First-principles data

compound; symmetry; system; functional; distance from indium to the furthest atom in its first coordination sphere [Å]; lattice strain perpendicular to the (001) planes [%]
Ga2 In2 P1 Sb3; Amm2; biaxially strained by +1.6% in the (001) plane; DFT (PBEsol); 2.837; -1.706